DFT results

Calculations on the reaction OH* + aniline → NHPh* + H2O (surface group's replacement) on hydroxylated wurtzite ZnO(0001), with 5.6 bridging OH per nm² (1.08 nm² cell) with transition-state theory on RPBE//r2SCAN+rVV10 (remark: not checked against measurements; a more strongly bound state lies off this path; the polar slab has an unscreened field; the product isn't quite the equation's; the products lie above the transition state) yield a base-10 logarithm of the rate constant (s⁻¹) at 100 °C, with the adsorbed state as the initial state of 7.2, a base-10 logarithm of the rate constant (s⁻¹) at 200 °C, with the adsorbed state as the initial state of 8.2, a base-10 logarithm of the rate constant (s⁻¹) at 300 °C, with the adsorbed state as the initial state of 8.9 and a base-10 logarithm of the rate constant (s⁻¹) at 400 °C, with the adsorbed state as the initial state of 9.4.
With r2SCAN-D4//PBE0-D3(BJ), we obtain for the gas-phase reaction SiH3(OMe) → SiH4 + HCHO (remark: not checked against measurements) a H$_{TS}$ − H$_{reactants}$ at 298 K, single step of 293.0 kJ mol⁻¹.
With RPBE//r2SCAN+rVV10, we obtain for the etch step (*N)2SiF2 + HF(g) + HF(g) → (*N)SiF3 + *NH + HF(g) (HF breaking the Si-N back bond, with a second HF as the proton's relay; once the site has reacted with 1 HF) on amorphous Si3N4 with 4.3 F and 4.3 NH per nm² (at the Si that starts bonded to F at 1.58, F at 1.58, N at 1.72 and N at 1.74 Å, whose 1.72 Å bond breaks, 1.16 nm² cell) (remark: not checked against measurements; one patch of a glass that a learned potential made; one site of one small amorphous model; the surface is metastable, as it has a lower form) a combined adsorption energy E$_{ads}$ of both molecules in the pre-reaction complex (negative if favourable) of -0.37 eV and a ΔE$_{rxn}$ (separated reactants → separated products, best site found) of -1.19 eV.
With scalar-relativistic Hartree-Fock, we obtain for an isolated neutral Ne–Y atom pair (lowest electronic state found, relative to the separated-atom limit) (remark: not checked against measurements) an energy relative to the separated atoms at R = 1.8 Å of 3.076 eV, an energy relative to the separated atoms at R = 2 Å of 1.507 eV, an energy relative to the separated atoms at R = 2.2 Å of 0.848 eV, an energy relative to the separated atoms at R = 2.4 Å of 0.558 eV, an energy relative to the separated atoms at R = 2.6 Å of 0.396 eV and an energy relative to the separated atoms at R = 2.8 Å of 0.286 eV.
With CCSD(T)//PBE0-D3(BJ), we obtain for the gas-phase reaction ReI(CO)5 → Re(CO)5 + I a BDE_298 of 271.0 kJ mol⁻¹.
With r2SCAN+rVV10, we obtain for the etch step (*Si)2(*SiCl)SiCl + Cl2(g) → (*Si)2SiCl2 + *SiCl2 (Cl2 breaking the Si-Si dimer bond) on dimer-reconstructed Si(100)-(2×1) surface with each dimer atom capped by one Cl (periodic surface cell, 1.18 nm² in area) a zero-point vibrational energy correction to the adsorption energy before reaction of 0.01 eV and a reaction ZPE change, ΔZPE_rxn (product minus separated reactants) of 0.05 eV.
Calculations on the gas-phase reaction LaCl3 → LaCl2 + Cl with a collision-limit estimate on r2SCAN-D4//PBE0-D3(BJ) (remark: not checked against measurements) yield a log10 of an upper bound on the high-pressure rate constant in s⁻¹ at 200 °C of -40.6, a log10 of an upper bound on the high-pressure rate constant in s⁻¹ at 300 °C of -30.6 and a log10 of an upper bound on the high-pressure rate constant in s⁻¹ at 400 °C of -23.5.
Calculations on an O atom (bonded to 1 In and 2 Ga at 1.83 to 2.30 Å) in InGaZnO$_{4}$ (amorphous, low density, 5.53 g/cm³) (defect-free, melt-quenched sample 6) with HSE06 on r2SCAN geometries (remark: such values missed their lab check; a learned potential made the glass) yield a ¹⁷O quadrupole coupling C_Q (eQV_zz/h) of -4.74 MHz.
Calculations on LuRh3B2 (P6/mmm) (r2SCAN structure) with r2SCAN + SOC + Boltzmann transport with a constant mean free path (remark: the same calculation in r2SCAN missed its lab check; may not be converged; so anisotropic that a polycrystal's value can lie far from the mean) yield a weak-field ordinary Hall coefficient at 295 K with the magnetic field along the a axis of 1.75 ×10⁻¹⁰ m³/C, an ordinary Hall resistivity per unit field ρ$_{H}$/B at 295 K for weak B along c (negative for electron-like conduction) of 0.793 ×10⁻¹⁰ m³/C and a 295 K ordinary Hall coeff. (low field, avg. over directions, − for electrons, + for holes) of 1.43 ×10⁻¹⁰ m³/C.
With HSE06 on r2SCAN+rVV10 geometries, we obtain for Sc-substituted polar orthorhombic HfO$_{2}$ with Sc on 6.25% of cation sites, having compensating vacancies on 1.56% and uncompensated vacancies on 1.56% of its O sites (zero pressure, one Hf$_{30}$Sc$_{2}$O$_{62}$ SQS) (remark: not checked against measurements) a theoretical bandgap energy (counting any defect levels) of 2.40 eV.
With r2SCAN+rVV10, we obtain for F-covered InP(110) at a coverage of 16.3 F atoms/nm², starting from the clean surface (periodic surface cell, 1.47 nm² in area) (remark: a rebuilt layer, which a real surface needn't reach; from a provisional projection) an initial mean ICOHP of intact In–P backbonds, surface In later bonded to 2 added F of -4.58 eV and a final-state average ICOHP of the unbroken back bonds to P of surface In atoms having 2 added F neighbors of -4.39 eV.
Calculations on an O atom (in CO; bonded to C; one of 2 alike) of reacted W(CO)6 (split into C4O4W (on Ir) and 2 × CO (on Ir)) on clean Ir(111) (adsorbate coverage of 0.98 per nm²) with r2SCAN ΔSCF on r2SCAN+rVV10 geometries (remark: its lab check passed, but had no case like this; other products may be lower) yield a BE(O 1s) relative to the Fermi edge with single-line experimental calibration of 532.07 eV.
Calculations on gaseous InH2(iPr) (name: dihydrido(isopropyl)indium) with binary-encounter-Bethe (BEB) theory on Hartree-Fock orbitals with an ωB97M-V threshold (remark: not checked against measurements) yield a total electron ionization (EI) cross-section maximum of 13.2 Å² and a peak position of the electron-impact ionization cross section of 73 eV.
With r2SCAN+rVV10, we obtain for polar orthorhombic (Pca21) ZrO$_{2}$ with In on 3.12% of the cation sites and Nb on 3.12% of the cation sites (zero stress, single Zr$_{30}$InNbO$_{64}$ SQS, lowest-energy unconstrained switching path found, 32 f.u. reversed) a transition-state volume per cation of 33.95 Å3 and a theoretical bandgap energy (at the transition state) of 3.81 eV.
With DFT-r2SCAN, we obtain for the F vacancy in fluorite CaF$_{2}$ (ground-state configuration in each charge state) (remark: not checked against measurements) a trap level E$_{t}$ − E$_{v}$ (0/-) of 7.50 eV, a pressure coefficient of ε(0/-1) − E$_{V}$ of 47 meV/GPa and a pressure derivative of the (0/-1) level depth below the conduction-band minimum of 20 meV/GPa.
With ωB97X-D3(BJ), we obtain for gaseous SiHClI (name: chloroiodosilyl radical) a harmonic vibrational wavenumber (mode 1 of 6, in increasing order) of 132 1/cm, a harmonic vibrational wavenumber (mode 2 of 6, in increasing order) of 383 1/cm, a harmonic vibrational wavenumber (mode 3 of 6, in increasing order) of 563 1/cm, a harmonic vibrational wavenumber (mode 4 of 6, in increasing order) of 618 1/cm, a harmonic vibrational wavenumber (mode 5 of 6, in increasing order) of 745 1/cm and a harmonic vibrational wavenumber (mode 6 of 6, in increasing order) of 2215 1/cm.
Calculations on the reaction Ru(EtCp)* + H2 → RuH(EtCp)* + H* (with that H on an atom that held the fragment) on surface product of Ru(CpEt)2 + O-H* → O-Ru(CpEt)* + HCpEt on a-Al$_{2}$O$_{3}$ with 7.2 OH sites per square nanometer (1.11 nm² of surface per supercell) with rev-vdW-DF2//r2SCAN+rVV10 (remark: not checked against measurements; one patch of a glass that a learned potential made; the adsorbed molecule has a nearly broken bond; the slab has a lower form) yield an activation energy from the adsorbed state of 0.76 eV.
With r2SCAN+rVV10//rev-vdW-DF2, we obtain for CH$_{3}$C(CH)(CH$_{3}$)NH$_{2}$* + O* -> CH$_{3}$C(C)(CH$_{3}$)NH$_{2}$* + OH* on Mo (110) (remark: not checked against measurements) a ΔE$_{r}$ (each adsorbed species calculated separately) of 0.53 eV.
With ωB97M-V//r2SCAN+rVV10, we obtain for the reaction O-H* + O-GaMe2* → (O)2GaMe* + CH4 (later ligand exchange; following O-H* + GaMe3 → O-GaMe2* + CH4; the grafted Ga is bonded to one O and one OH of the surface) on hydroxylated In$_{2}$O$_{3}$ (bixbyite) (111), 3.4 bridging OH/nm^2 (slab model with a 1.78 nm² lateral cell) (remark: not checked against measurements) an energy change of reaction to the separated products at the most favorable site identified of 0.87 eV.
Calculations on Cr at the Si position in alpha-quartz SiO$_{2}$ (charge +1, spin 1/2, about C2 symmetry, nucleus: Si with 4 O at 1.59 to 1.69 Å, 3.15 Å from the atom with the most spin, mean of 2 alike) with DD-PBE0 on HSE06 geometries yield a net spin within the atom's Voronoi cell of 0.003 electrons.
Calculations on the gas-phase dissociative ionization e⁻ + RhCp(PMe3) → RhCp⁺ + PMe3 + 2 e⁻ with PBE0-D3(BJ)//ωB97X-D3(BJ) (remark: not checked against measurements; a ground state's spin is unsure) yield a thermochemical reaction threshold ΔE(0 K) of 8.56 eV.
With CCSD(T)//ωB97X-D3(BJ), we obtain for the silylation channel of the gas-phase MoOCl$_{4}$ + Si$_{2}$Cl$_{6}$ reaction leading to MoO(SiCl$_{3}$)Cl$_{3}$ + SiCl$_{4}$ (remark: not checked against measurements) an enthalpy of reaction at 298 K of -56.3 kJ mol⁻¹.
With ωB97M-V//ωB97X-D3(BJ), we obtain for the gas-phase dissociation HfF2(NMe2)⁺ → HfF2⁺ + NMe2 (remark: not checked against measurements) a dissociation energy (T = 0 K) of 4.77 eV.
Calculations on a free-standing (001) slab of polar orthorhombic (Pca21) HfO$_{2}$ with 6 cation layers (polar c axis, 1 NH$_{3}$ adsorbed on each surface per 26 Å² cell, surfaces labeled by the as-cut polarization) with r2SCAN+rVV10 (remark: not checked against measurements; the film left that phase as it relaxed, and what it became depends on the search) yield a d$_{avg}$(NH$_{3}$–cation) for 1-coordinate NH$_{3}$ at the negative polar surface of 2.30 Å, a mean q$_{Bader}$ of NH$_{3}$ bound to 1 cation (P− surface) of 0.08 e, a mean bond distance from O to its 2 nearest-neighbor cations at the surface the polarization points away from of 1.98 Å, an average Bader charge of O bonded to 2 cations at the negative polar face of -1.25 e, a mean bond distance from O to its 4 nearest-neighbor cations at the surface the polarization points away from of 2.20 Å and an average Bader charge of O bonded to 4 cations at the negative polar face of -1.37 e.
Calculations on the dissociation of adsorbed CH$_{2}$NCH into adsorbed CH$_{2}$NC and H on Cu(111) with rev-vdW-DF2 (remark: not checked against measurements) yield a ΔE$_{r}$ (each adsorbed species calculated separately) of 0.06 eV.
With HSE06 on r2SCAN geometries, we obtain for an O atom (of a hydroxyl; neighbours Ga at 1.94 Å (which has 4 O), Zn at 2.25 Å (4 O), In at 2.27 Å (5 O); H at 0.974 Å; 0.97 Å from the defect) at interstitial H (charge -1; as a hydroxyl; nearest metals Ga at 2.5 Å, In at 2.8 Å, Zn at 2.8 Å, Zn at 3.2 Å and Ga at 3.3 Å) in amorphous In-Ga-Zn-O (In:Ga:Zn = 3:1:2) (remark: such values missed their lab check; a learned potential made the glass; it may ionize in a larger cell; metals trap two of the electrons, and in HSE06 such forms are almost never as stable as charge +1) a ¹⁷O quadrupole coupling C_Q (eQV_zz/h) of -6.07 MHz and an electric field gradient asymmetry parameter of 0.50.
With r2SCAN+rVV10, we obtain for COS adsorbed on TiN(111), with a full layer of NH in the places of the next N (coverage 1.08 per nm², intact) (remark: not checked against measurements; an idealized termination; at best metastable, as a reacted form is lower in r2SCAN+rVV10) an adsorption energy (negative if bound) of -0.23 eV.
Calculations on the gas-phase ion-pair formation e⁻ + AsH2(SiMe3) → AsH(SiMe3)⁺ (rearranged) + H⁻ + e⁻ with PBE0-D3(BJ)//ωB97X-D3(BJ) (remark: not checked against measurements) yield a thermochemical reaction threshold ΔE(0 K) of 9.78 eV.
Calculations on a freestanding [100]-oriented nanowire, 0.87 nm in diameter, of Ag (Fm-3m, cubic) (periodic cell of 14 atoms, current parallel to the wire, at 300 K) with DFT-r2SCAN (remark: not checked against measurements) yield a conductance in the ballistic limit of 6.95 G₀, an area-normalized ballistic conductance of 0.913 ×10¹⁵ S/m², a ratio of ballistic conductance per cross-sectional area to that of the bulk of 1.07 and an electrical conductivity normalized to the bulk value for the same constant relaxation time of 0.780.
With scalar-relativistic r2SCAN, we obtain for an isolated neutral Li–Hg atom pair (lowest electronic state identified) an energy of the next electron configuration found above the lowest at 0.4 Å separation of 0.33 eV, an energy of the next electron configuration found above the lowest at 0.45 Å separation of 0.46 eV, an energy of the next electron configuration found above the lowest at 0.5 Å separation of 0.49 eV, an energy of the next electron configuration found above the lowest at 0.6 Å separation of 0.48 eV, an energy of the next electron configuration found above the lowest at 0.7 Å separation of 0.54 eV and an energy of the next electron configuration found above the lowest at 0.8 Å separation of 0.78 eV.
With DD-r2SCAN, we obtain for the H–N complex ($\mathrm{H_{i}}$–$\mathrm{N_{O}}$) in periclase (MgO) (ground-state configuration in each charge state) (remark: not checked against measurements) a P$_{min}$ (q = 0), lowest principal value of the elastic dipole tensor P$_{ij}$ (P > 0 for expansion) of 2.3 eV, a P$_{2}$ (q = 0), elastic dipole tensor eigenvalue with P$_{1}$ ≤ P$_{2}$ ≤ P$_{3}$ (positive for expansion) of 7.7 eV and an elastic dipole tensor, max. principal value (q = 0, > 0 for expansion) of 7.7 eV.
Calculations on F atom elimination from ClF$_{3}$ upon gas-phase electron capture to leave the ClF$_{2}$⁻ anion with B2GP-PLYP-D3(BJ)//ωB97X-D3(BJ) (remark: not checked against measurements) yield a thermochemical reaction threshold ΔE(0 K) of -2.89 eV.